Calculated properties

Au8Cu7Mo (space group Cmmm), far pair by r2SCAN meta-GGA (remark: doubtful) => interaction energy of the pair (negative for attraction) -0.165 eV
Ge₂₃Se (space group P1), far pair by HSE06 hybrid DFT (remark: doubtful: it includes the strain energy of another functional's geometry) => interaction energy of the pair (negative for attraction) -0.521 eV
Mn₆Al₁₁Tl (space group Amm2), middle pair by DFT-LDA (remark: not the ground state; doubtful: it includes the strain energy of another functional's geometry) => interaction energy of the pair (negative for attraction) -0.151 eV
Ta₄CrCo₇ (space group C2), middle pair by HSE06 hybrid DFT (remark: doubtful: it includes the strain energy of another functional's geometry) => interaction energy of the pair (negative for attraction) 10.32 eV
Pt₇SbS₈ (space group P1), middle pair by HSE06 hybrid DFT (remark: doubtful: it includes the strain energy of another functional's geometry) => interaction energy of the pair (negative for attraction) 0.306 eV
Ga₇HgP₄As₄ (space group P1), close pair by GFN1-xTB (tight binding) => interaction energy of the pair (negative for attraction) 0.055 eV
LiW₁₅ (space group R3̄m), close pair by MACE-MPA-0 (machine-learned potential) => interaction energy of the pair (negative for attraction) -0.084 eV
Be₆Cd₂Zn₄Te₁₁Br (space group Cm), middle pair by DFT (PBEsol) => interaction energy of the pair (negative for attraction) -0.857 eV
ScTi7In2C4P2 (space group P3m1), middle pair by HSE06 hybrid DFT (remark: doubtful: it includes the strain energy of another functional's geometry) => interaction energy of the pair (negative for attraction) 0.316 eV
Mg3Nb2O7F (space group Cm), far pair by r2SCAN meta-GGA (remark: doubtful: it includes the strain energy of another functional's geometry) => interaction energy of the pair (negative for attraction) -0.015 eV
Ru₄SeCl₉Br₂ (space group P1), middle pair by rVV10 (remark: doubtful: the reference from which the result counts may be unsound) => interaction energy of the pair (negative for attraction) -0.063 eV
Y₂Sc₂CdIn₁₁ (space group I4mm), middle pair by r2SCAN meta-GGA (remark: doubtful: the reference from which the result counts may be unsound) => interaction energy of the pair (negative for attraction) -0.154 eV
Ru₁₀CuRh₅Pt₄ (space group Cm), middle pair by HSE06 hybrid DFT (remark: doubtful: it includes the strain energy of another functional's geometry) => interaction energy of the pair (negative for attraction) -0.020 eV
Cd3Hg2ZnSbSe5 (space group P1), close pair by r2SCAN+D3(BJ) (remark: doubtful: it includes the strain energy of another functional's geometry) => interaction energy of the pair (negative for attraction) -0.769 eV
Ca₄Pt₈Al₅GaSi₂ (space group C2), close pair by DFT-LDA (remark: doubtful: it includes the strain energy of another functional's geometry) => interaction energy of the pair (negative for attraction) 0.006 eV
Sn₃Bi₁₂S₁₉Cl₂ (space group Cm), close pair by DFT-LDA (remark: doubtful: it includes the strain energy of another functional's geometry) => interaction energy of the pair (negative for attraction) 0.185 eV
Al₁₂GeP₇As₂Sb₂ (space group P1), far pair by r2SCAN meta-GGA (remark: doubtful: the reference from which the result counts may be unsound) => interaction energy of the pair (negative for attraction) -0.031 eV
Ni7AgB4 (space group Imma), middle pair by r2SCAN+SOC (remark: doubtful: it includes the strain energy of another functional's geometry) => interaction energy of the pair (negative for attraction) -0.221 eV
Ti₇PtC₅ (space group Cm), close pair by PET-OMat-S (machine-learned potential) => interaction energy of the pair (negative for attraction) 0.946 eV
Nb₉AlB₁₇ (space group C2/m), far pair by r2SCAN+D3(BJ) (remark: doubtful: it includes the strain energy of another functional's geometry) => interaction energy of the pair (negative for attraction) -0.414 eV
Ni₁₂CrGe₅ (space group P6̄2m), middle pair by HSE06 hybrid DFT (remark: doubtful: it includes the strain energy of another functional's geometry) => interaction energy of the pair (negative for attraction) 0.419 eV
Zn10S2TeSe7 (space group P1), far pair by HSE06 hybrid DFT (remark: doubtful: the cell, or its vacuum, may be too small for this result) => interaction energy of the pair (negative for attraction) -0.033 eV
Mg2FeCu7In2 (space group P21), middle pair by HSE12s (remark: doubtful: it includes the strain energy of another functional's geometry) => interaction energy of the pair (negative for attraction) -0.409 eV
In₃Ga₉Al₁₂Ge₂As₂₂ (space group P1), close pair by HSE06 hybrid DFT (remark: doubtful: it includes the strain energy of another functional's geometry) => interaction energy of the pair (negative for attraction) -0.823 eV
NaZn₇O₈ (space group Fmm2), close pair by rev-vdW-DF2 (remark: doubtful: it includes the strain energy of another functional's geometry) => interaction energy of the pair (negative for attraction) 0.186 eV
Ag₃CdBi₈S₁₅ (space group Cm), far pair by DFT (PBEsol) (remark: doubtful: the reference from which the result counts may be unsound) => interaction energy of the pair (negative for attraction) 0.185 eV
AlGe₉Si₂ (space group P1̄), far pair by r2SCAN meta-GGA (remark: doubtful) => interaction energy of the pair (negative for attraction) 0.076 eV
Zr₈Zn₇Cu (space group Fd3̄m), far pair by HISS (remark: doubtful: it includes the strain energy of another functional's geometry) => interaction energy of the pair (negative for attraction) 0.092 eV
MnIr₅Sn₆ (space group P321), far pair by DFT-LDA (remark: doubtful: it includes the strain energy of another functional's geometry) => interaction energy of the pair (negative for attraction) -0.176 eV
Se₁₈S₈I (space group C2), middle pair by rVV10 => interaction energy of the pair (negative for attraction) -0.277 eV
Ge9S9AsSe8, sheet, close pair by SevenNet-l3i5 (machine-learned potential) (remark: doubtful: the cell's symmetry or starting geometry may have kept it from a lower structure) => interaction energy of the pair (negative for attraction) 0.205 eV
Al5SiAs2Sb4 (space group Cm), far pair by r2SCAN+rVV10 (remark: doubtful: it includes the strain energy of another functional's geometry) => interaction energy of the pair (negative for attraction) -0.086 eV